Simulation summary

compound & space group & system & functional & remark & result & experimental value \\
\hline
GaAl3O6 & R3 & Si substituting for Al (site 1 of 3), 16.7% Si & mBJ & doubtful & net spin magnetic moment per cell 1 Bohr magnetons & - \\
Sb$_{2}$Se$_{3}$ & - & two-dimensional crystal & PBEsol & - & valence band maximum below the vacuum level 5.2 eV & - \\
MgSiN2 & R3m & (11-20) surface, 6.2 Å film & HSE06@PBE & - & valence band maximum below the vacuum level 5.9 eV & - \\
Cd3Ga2SnO8 & Cm & N substituting for O (site 4 of 8), 6.25% N & LDA & - & net spin magnetic moment per cell 1 Bohr magnetons; largest local magnetic moment (spin contribution) 0.395 Bohr magnetons & - \\
WMoTe$_{4}$ & Pmma & two-dimensional crystal, 1L nanosheet & r2SCAN & doubtful: it includes the strain energy of another functional's geometry & ΔH$_{f}$ -0.2 eV/atom & - \\
theta-Al$_{2}$O$_{3}$ (100) surface & C2/m & slab thickness = 5.8 Å & PBEsol+D3(BJ) & - & E$_{vac}$ − E$_{CBM}$ 3.0 eV & Al2O3 (phase not stated): electron affinity = 1 eV \\
HfSe$_{2}$ & - & two-dimensional crystal & LDA & - & calculated E$_{g}$ 0.5 eV & - \\
CdSn$_{3}$O$_{4}$ & - & Al$_{\mathrm{Sn}}$ (site 1 of 2) in a sheet, 16.7% Al doping & PBEsol & doubtful & E$_{vac}$ − E$_{F}$ 4.4 eV & - \\
molybdenite (MoS$_{2}$) & P6$_{3}$/mmc & S$_{\mathrm{Mo}}^{0}$, biaxially strained by +1% in the (0001) plane, cell of 24 atoms & PBE0 & - & calculated E$_{gap}$ (HOMO-LUMO) 1.150 eV & - \\
TiWGe$_{2}$Si$_{2}$ & F222 & - & SevenNet-0 (machine-learned potential) & - & ΔH$_{f}$ -0.4 eV/atom & - \\
LiPd$_{2}$Cu & Fm$\bar{3}$m & In$_{\mathrm{Pd}}$, 1/16 substitution & PBE & - & electronic density of states near the Fermi level (within about 0.4 eV) 0.350 states/eV per atom & - \\
CaMg$_{2}$I$_{6}$ & C2/m & - & PBE+D3(BJ) & - & average interlayer distance d 6.859 Å & - \\
CdS (11$\bar{2}$0) surface & P6$_{3}$/mmc & slab thickness = 11.5 Å & PBEsol & - & calculated E$_{g}$ 1.2 eV & bulk CdS (hexagonal (greenockite)): band gap = 2.42 eV (direct) \\
Li4Zn4AsP3 & P-43m & - & LDA & - & incompressibility 76 GPa & - \\
WMoS$_{2}$Se$_{2}$ & P3m1 & P$_{\mathrm{Se}}$ (site 1 of 4), 1/16 substitution & PBE+D3(BJ) & - & calculated E$_{gap}$ (HOMO-LUMO) 0.000 eV & - \\
rock-salt NaBr & Fm-3m & Cl substituting for Br, 1 in 16 & PET-OMat-S (machine-learned potential) & - & substitution energy -0.5 eV & - \\